DFT results

When a Zn atom (bonded to 4 O at 1.90 to 2.29 Å) in amorphous In-Ga-Zn oxide (In:Ga:Zn = 3:1:1) (defect-free, quenched sample 7) is calculated with r2SCAN (remark: such values missed their lab check; a learned potential made the glass), the ⁶⁷Zn NMR quadrupolar coupling parameter C_Q is 37.8 MHz and the electric field gradient asymmetry parameter is 0.25.
When Ca_Hf-S_O in m-HfO2 (charge +1, spin 1/2, on the O site with 3 Hf at a mean 2.08 Å, about C1 symmetry, nucleus: O with 1 S at 1.64 Å, 2 Hf at 2.19 to 2.26 Å and 1 Ca at 2.38 Å, 1.64 Å from the atom with the most spin) is calculated with HSE06 (remark: this charge is never the stable one), the l = 1 component of the spin population in the atom's PAW sphere is 0.115 electrons.
We ran one-shot HSE06 on r2SCAN+rVV10 orbitals and geometries on an isolated slab with 6 metal-atom layers built from bulk ferroelectric Pca21 ZrO2 in the (001) orientation (c as the polar axis, (1×2) cell, adsorbates: 2 OH⁻ (positive face) and 2 H⁺ (negative face), defects per 53 Å² cell: 2 Ga_Zr and 1 V_O, dopant site: outermost cation layer at the negative polar face) (remark: the same calculation in r2SCAN+rVV10 missed its lab check; the doped film is only metastable with the dopants in the middle; includes a rearrangement of a face with the dopants in the middle) and found that its segregation energy of gallium relative to the middle of the film, negative if favourable is -0.646 eV per Ga.
When Li_Ga-Be_i in hexagonal GaN (charge +1, spin 1/2, about Cs symmetry, nucleus: N with 4 Ga at 1.94 to 1.95 Å, 2.97 Å from the atom with the most spin, mean of 2 alike) is calculated with r2SCAN on HSE06 geometries, the e²Qq/h (¹⁴N) is 0.30 MHz and the Voronoi spin population of the atom is 0.057 electrons.
We ran HSE06 on an O vacancy near the interface of nitrided SiO2 on 4H-SiC(11-20) (3.4 Å into the amorphous SiO2 from interface 1, at a site bonded to 2 Si) (remark: one site in one model; one charge is only metastable; this method missed its lab check) and found that its E(+2/0) − EV in terms of the 4H-SiC valence band edge is -0.36 eV, its thermodynamic charge-transition level ε(+2/0) below the conduction-band minimum of 4H-SiC is 3.49 eV, its (+2/0) charge transition level above the VBM of amorphous SiO2 is 2.19 eV, its thermodynamic transition level (+2/0), energy below the conduction band minimum of amorphous SiO2 is 5.28 eV, its E(+1/0) − EV in terms of the 4H-SiC valence band edge is -0.91 eV and its thermodynamic charge-transition level ε(+1/0) below the conduction-band minimum of 4H-SiC is 4.04 eV.
We ran r2SCAN on HSE06 geometries on Cl on O's site next to N on O's site in monoclinic ZrO2 (space group P21/c) (charge +3, spin 1/2, on the O site with 3 Zr at a mean 2.09 Å and the O site with 3 Zr at a mean 2.09 Å, about C1 symmetry) and found that its net unpaired spin on all chlorine atoms combined is 0.01 electrons, its net unpaired spin on all nitrogen atoms combined is 0.75 electrons, its net unpaired spin on all oxygen atoms combined is 0.24 electrons and its net unpaired spin on all zirconium atoms combined is 0.01 electrons.
When Mg at the Σ9 (221)[1-10] symmetric tilt grain boundary in fcc Rh (substituting for Rh, 1.15 solute atoms per nm²) is calculated with PBEsol + Landauer transport (remark: the same calculation in r2SCAN missed its lab check on pure metals' clean boundaries; may not be converged), the change in specific resistance relative to the clean grain boundary is 0.060 fΩ m², the Sharvin-corrected specific resistance is 0.467 fΩ m², the 1 − T̄ (T̄ = mean electron transmission probability) is 51.2 % and the areal Landauer conductance is 1.096 ×10¹⁵ S/m².
We ran r2SCAN on an O atom (bonded to 2 In and 2 Zn; 2.50 Å from the defect) at an O vacancy with one H 2.3 Å away (charge -1; as H on metal; the missing O was bonded to 3 In and 1 Ga; the metals nearest to the vacant site are Ga at 1.8 Å, In at 2.1 Å, In at 2.3 Å, In at 2.7 Å and Zn at 3.0 Å) in amorphous In-Ga-Zn oxide (In:Ga:Zn = 3:1:2) (remark: not checked against measurements; a learned potential made the glass; the structure isn't a minimum in HSE06; it may ionize in a larger cell; metals trap two of the electrons, and in HSE06 such forms are almost never as stable as charge +1; without the cell's charged background, about 0.2 eV higher per unit of positive charge; with the core hole its sign may differ) and found that its O 1s binding energy shift without final-state effects, relative to the O average in the defect-free film is -0.70 eV and its ΔEB(O 1s, initial state) with respect to the same site in the defect-free cell is -0.23 eV.
We ran PBEsol on the band of the C-C stretch of CH3 bonded to C (mixed with the rock of CH3 bonded to C; the 2nd highest in wavenumber of 4 such; one mode per cell) at the reacting site before the step O-SiH2(NHtBu)* + H2O → O-SiH2(OH)* + tBuNH2 (earlier: SiH2(NHtBu)2 binds at O-H and loses NHtBu as tBuNH2) on amorphous InGaZnO4 slab bearing 6.9 OH per square nanometer of surface (lateral cell size 1.2 nm²) (remark: not checked against measurements; one small patch, and a learned potential made the glass) and found that its IR intensity per cell with the field normal to the surface is 2.4 km/mol.
We ran TASK on r2SCAN geometries on β-Ga2O3 (C2/m) with Te on 4.17% of the Ga sites (1.6×10²¹ cm⁻³) (periodic array of neutral dopants, site beside 6 O, at the undoped r2SCAN lattice, site symmetry m, no spin-orbit coupling) (remark: not checked against measurements; another form is close in energy, and other methods may prefer it) and found that its calculated E − E_VBM of the second-lowest majority-spin impurity band in the gap, band average is 3.60 eV, its calculated onset of the second-lowest majority-spin impurity band in the band gap above the VBM is 3.45 eV, its calculated top of the second-lowest majority-spin impurity band in the band gap, measured from the valence-band maximum is 3.68 eV, its filling of the second-lowest majority-spin impurity band in the gap is 100 %, its share on Te of the second-lowest majority-spin impurity band in the gap is 54 % and its fraction of the second-lowest majority-spin in-gap impurity band localized on the neighbors of Te is 32 %.
When the hydrogen interstitial (H_i) in the vicinity of the bixbyite In2O3(001)–amorphous Al2O3 interface (2.1 Å into the bixbyite In2O3 from interface 1, bonded to 1 O at charge +1, bonded to 1 In at charge -1, Fermi level at the VBM of bixbyite In2O3, against H2 molecules) is calculated with HSE06 (remark: one site in one model; its depth differs with its charge; not checked against measurements), the formation energy, charge state +1 is -2.88 eV.
When an isolated Mn adatom on Al(100) is calculated with PBEsol (remark: the same calculation in r2SCAN+rVV10 missed its lab check on metal adatoms), the adatom adsorption energy E_ads (gas-phase atom as zero, negative if bound) is -3.345 eV.
We ran rev-vdW-DF2 on the dissociation of adsorbed Rh(CH2CHCH2)(CO)2 into adsorbed Rh(CH2CHCH)(CO)2 and H on C2H5-precovered Al/Rh-terminated RhAl(110) (4.0 C2H5/nm²) (simulation cell of 1.01 nm² in the surface plane) (remark: this method missed its lab check on clean surfaces' barriers; the barrier may be too high, as the path starts above the reactants' lowest state; the layer rearranges into a higher form than its reference, and a lower one may exist) and found that its ETS relative to the gas-phase reactant is -0.85 eV and its coverage-induced shift of the transition-state energy from its clean-surface value, both relative to the gas phase is 1.02 eV.
We ran r2SCAN ΔSCF on HSE06 geometries on an added S atom (bonded to 3 O at 1.47 to 1.59 Å; 0.9 Å into the amorphous Al2O3 from the interface) at an O vacancy with added S (charge +6; 0.9 Å into the amorphous Al2O3 from the interface) in a stack of a-Al2O3/a-InGaZn4O7 stack (remark: atoms' shifts narrowly missed their lab check; one small model of the interface; includes a wider rearrangement of the stack; an unsure alignment; atoms move off their sites; the passivant doesn't stay bonded at the defect) and found that its core-level S 2p3/2 binding energy (on a scale that puts the mean O 1s line of the amorphous Al2O3 at 531 eV, calibrated to one measured line of each element) is 169.04 eV.
When Si(CH3)3 on the Al/Cu-terminated (101) facet of the θ phase of CuAl2 is calculated with r2SCAN+rVV10//rev-vdW-DF2 (remark: the same calculation in rev-vdW-DF2 missed its lab check), the formation energy taking CH4(g), SiH4(g) and H2(g) as reference states is 0.21 eV.
When Ge_C-O_C in C (space group Fd-3m) (charge 0, Cs symmetry, atom: the defect's O, with 2 C and 1 Ge as neighbours) is calculated with r2SCAN, the maximum eigenvalue of the atom's 3×3 on-site Hessian block (all other atoms frozen) is 47.7 eV/Å², the second-largest eigenvalue of the single-atom Hessian (all other atoms frozen) is 44.1 eV/Å² and the smallest eigenvalue of the on-site force-constant matrix with all other atoms held fixed is 14.5 eV/Å².